First-principles data

Li$_{2}$N$_{2}$Ti [P-3m1] by r2SCAN with spin–orbit coupling → valence-band spin splitting 0.00 meV, spin-splitting parameter α of the valence band 0.00 eV Å, conduction-band spin splitting 0.00 meV, conduction-band spin-splitting coefficient α 0.00 eV Å
K$_{2}$Mo$_{6}$O$_{24}$SrTh$_{2}$ [P-1] by r2SCAN with spin–orbit coupling → valence-band spin splitting 0.00 meV, spin-splitting parameter α of the valence band 0.00 eV Å, conduction-band spin splitting 0.00 meV, conduction-band spin-splitting coefficient α 0.00 eV Å
NH6AsO4 [I-42d] by r2SCAN with spin–orbit coupling → valence-band spin splitting 10 meV, conduction-band spin splitting 0.00 meV
K(H3PO4)(H2PO4) [P21/c] by r2SCAN with spin–orbit coupling → valence-band spin splitting 0.00 meV, spin-splitting parameter α of the valence band 0.00 eV Å, conduction-band spin splitting 0.00 meV, conduction-band spin-splitting coefficient α 0.00 eV Å
C$_{3}$H$_{12}$F$_{3}$N [Pnma] by r2SCAN with spin–orbit coupling → valence-band spin splitting 0.00 meV, spin-splitting parameter α of the valence band 0.00 eV Å, conduction-band spin splitting 0.00 meV, conduction-band spin-splitting coefficient α 0.00 eV Å
Sn$_{2}$Te$_{5}$ [C2/m] by r2SCAN with spin–orbit coupling → valence-band spin splitting 0.00 meV, spin-splitting parameter α of the valence band 0.00 eV Å, conduction-band spin splitting 0.00 meV, conduction-band spin-splitting coefficient α 0.00 eV Å
CCl$_{2}$O$_{3}$Pb$_{2}$ [P4/mbm] by r2SCAN with spin–orbit coupling → valence-band spin splitting 0.00 meV, spin-splitting parameter α of the valence band 0.00 eV Å, conduction-band spin splitting 0.00 meV, conduction-band spin-splitting coefficient α 0.00 eV Å
C$_{8}$H$_{9}$ClO$_{2}$ [Pnma] by r2SCAN with spin–orbit coupling → valence-band spin splitting 0.00 meV, spin-splitting parameter α of the valence band 0.00 eV Å, conduction-band spin splitting 0.00 meV, conduction-band spin-splitting coefficient α 0.00 eV Å
BaIn$_{2}$La$_{2}$S$_{7}$ [Pbam] by r2SCAN with spin–orbit coupling → valence-band spin splitting 0.00 meV, spin-splitting parameter α of the valence band 0.00 eV Å, conduction-band spin splitting 0.00 meV, conduction-band spin-splitting coefficient α 0.00 eV Å
Bi2Cl9KRb2 [No. 150] by r2SCAN with spin–orbit coupling → valence-band spin splitting 0.00 meV, conduction-band spin splitting 20 meV, conduction-band spin-splitting coefficient α 0.25 eV Å
Ba$_{2}$GaLiS$_{4}$ [P2$_{1}$/m] by r2SCAN with spin–orbit coupling → valence-band spin splitting 0.00 meV, spin-splitting parameter α of the valence band 0.00 eV Å, conduction-band spin splitting 0.00 meV, conduction-band spin-splitting coefficient α 0.00 eV Å
AlNbO$_{12}$P$_{2}$S [Cc] by r2SCAN with spin–orbit coupling → valence-band spin splitting 0.00 meV, conduction-band spin splitting 0.00 meV
In$_{2}$Se$_{3}$Sn [P2$_{1}$/m] by r2SCAN with spin–orbit coupling → valence-band spin splitting 0.00 meV, spin-splitting parameter α of the valence band 0.00 eV Å, conduction-band spin splitting 0.00 meV, conduction-band spin-splitting coefficient α 0.00 eV Å
C$_{8}$H$_{10}$N$_{2}$O$_{3}$ [Cc] by r2SCAN with spin–orbit coupling → valence-band spin splitting 0.00 meV, conduction-band spin splitting 0.00 meV
C$_{14}$H$_{13}$NO$_{6}$ [P-1] by r2SCAN with spin–orbit coupling → valence-band spin splitting 0.00 meV, spin-splitting parameter α of the valence band 0.00 eV Å, conduction-band spin splitting 0.00 meV, conduction-band spin-splitting coefficient α 0.00 eV Å
As$_{4}$CdGa$_{4}$Se [R3m] by r2SCAN with spin–orbit coupling → valence-band spin splitting 0.00 meV, conduction-band spin splitting 0.00 meV
F$_{4}$Ti [P-1] by r2SCAN with spin–orbit coupling → valence-band spin splitting 0.00 meV, spin-splitting parameter α of the valence band 0.00 eV Å, conduction-band spin splitting 0.00 meV, conduction-band spin-splitting coefficient α 0.00 eV Å
Ac6MoO12 [R-3] by r2SCAN with spin–orbit coupling → valence-band spin splitting 0.00 meV, spin-splitting parameter α of the valence band 0.00 eV Å, conduction-band spin splitting 0.00 meV, conduction-band spin-splitting coefficient α 0.00 eV Å
Cl$_{2}$HK$_{3}$O$_{6}$PtS$_{2}$ [Cmc2$_{1}$] by r2SCAN with spin–orbit coupling → valence-band spin splitting 14 meV, conduction-band spin splitting 0.00 meV, conduction-band spin-splitting coefficient α 0.10 eV Å
Rh2O3 [R-3c] by r2SCAN with spin–orbit coupling → valence-band spin splitting 0.00 meV, spin-splitting parameter α of the valence band 0.00 eV Å, conduction-band spin splitting 0.00 meV, conduction-band spin-splitting coefficient α 0.00 eV Å
MgO$_{12}$S$_{3}$Sn [R3c] by r2SCAN with spin–orbit coupling → valence-band spin splitting 0.00 meV, conduction-band spin splitting 0.00 meV
C22H20Br2N4O6S2 [P-1] by r2SCAN with spin–orbit coupling → valence-band spin splitting 0.00 meV, spin-splitting parameter α of the valence band 0.00 eV Å, conduction-band spin splitting 0.00 meV, conduction-band spin-splitting coefficient α 0.00 eV Å
CaO [P6$_{3}$/mmc] by r2SCAN with spin–orbit coupling → valence-band spin splitting 0.00 meV, spin-splitting parameter α of the valence band 0.00 eV Å, conduction-band spin splitting 0.00 meV, conduction-band spin-splitting coefficient α 0.00 eV Å
H-BLaO$_{3}$ by r2SCAN with spin–orbit coupling → valence-band spin splitting 0.00 meV, spin-splitting parameter α of the valence band 0.00 eV Å, conduction-band spin splitting 0.00 meV, conduction-band spin-splitting coefficient α 0.00 eV Å
Sc2I2Br [C2/m] by r2SCAN with spin–orbit coupling → valence-band spin splitting 0.00 meV, spin-splitting parameter α of the valence band 0.00 eV Å, conduction-band spin splitting 0.00 meV, conduction-band spin-splitting coefficient α 0.00 eV Å
BaGeP$_{2}$ [I-42d] by r2SCAN with spin–orbit coupling → valence-band spin splitting 0.00 meV, conduction-band spin splitting 1 meV
ThTeO5 [C2/c] by r2SCAN with spin–orbit coupling → valence-band spin splitting 0.00 meV, spin-splitting parameter α of the valence band 0.00 eV Å, conduction-band spin splitting 0.00 meV, conduction-band spin-splitting coefficient α 0.00 eV Å
CaCu2GeSe4 [I-42m] by r2SCAN with spin–orbit coupling → valence-band spin splitting 0.00 meV, spin-splitting parameter α of the valence band 0.08 eV Å, conduction-band spin splitting 0.00 meV
C$_{13}$H$_{10}$CrO$_{5}$ [P-1] by r2SCAN with spin–orbit coupling → valence-band spin splitting 0.00 meV, spin-splitting parameter α of the valence band 0.00 eV Å, conduction-band spin splitting 0.00 meV, conduction-band spin-splitting coefficient α 0.00 eV Å
AgBaLaS$_{3}$ [Pnma] by r2SCAN with spin–orbit coupling → valence-band spin splitting 0.00 meV, spin-splitting parameter α of the valence band 0.00 eV Å, conduction-band spin splitting 0.00 meV, conduction-band spin-splitting coefficient α 0.00 eV Å
F$_{4}$MgSr [P2$_{1}$] by r2SCAN with spin–orbit coupling → valence-band spin splitting 0.00 meV, conduction-band spin splitting 0.00 meV
BiTaO4 [I41/a] by r2SCAN with spin–orbit coupling → valence-band spin splitting 0.00 meV, spin-splitting parameter α of the valence band 0.00 eV Å, conduction-band spin splitting 0.00 meV, conduction-band spin-splitting coefficient α 0.00 eV Å